With GGA-PBE, we obtain for ordered ZnSe<sub>0.5</sub>S<sub>0.5</sub> (P-4m2, tetragonal) (remark: without LO-TO splitting) a highest optical phonon frequency at Γ of 295 cm⁻¹.

With GGA-PBE, we obtain for Sr2BiTaO6 (Pmm2) (on the lattice of Ba2BiTaO6) (remark: doubtful) a harmonic mean of the directional hole effective masses of 1.159 m₀.

Calculations on NbAs<sub>2</sub> (I4/mmm, tetragonal) with PET-MAD-S 1.6 (machine-learned potential) yield a formation energy per atom of -0.38 eV per atom.

With GGA-PBE, we obtain for Nd<sub>2</sub>Ni<sub>2</sub>In (P4/mbm, tetragonal) a volume per atom of 21.7 A^3/atom.

With GGA-PBEsol, we obtain for K3NbO8 (I-42m) (-2% biaxial strain in the (110) plane) a volume per atom of 14.6 A^3/atom.

Calculations on NbZrCN (P4/mmm) (at 16 GPa) with GGA-PBEsol yield a volume per atom of 10.8 A^3/atom.

With PET-OMAD-S (machine-learned potential), we obtain for ordered Zn<sub>3</sub>Sn<sub>0.5</sub>Ge<sub>0.5</sub> (Pmm2, orthorhombic) a volume per atom of 16.7 A^3/atom.

With PET-MAD-S 1.6 (machine-learned potential), we obtain for zinc-blende GaSb (F-43m) a modulus of rigidity (Hill average) of 28.73 GPa, a VRH-averaged elastic modulus E of 72.00 GPa, an elastic constant C<sub>11</sub> of 74.47 GPa, an elastic constant C<sub>12</sub> of 35.66 GPa, an elastic constant C<sub>44</sub> of 37.38 GPa and a Poisson's ratio (Voigt–Reuss–Hill average) of 0.253. Experimentally, it has a shear modulus of 34 GPa (polycrystal, 298 K), a Young's modulus of 88 GPa (zincblende, isotropic polycrystal average), a C11 of 89.7 GPa (302 K, ultrasonic pulse-echo), a C12 of 40.4 GPa (single crystal, 298 K, adiabatic), a C44 of 43.2 GPa (ZnS type, single crystal, adiabatic) and a Poisson's ratio of 0.31 (zincblende).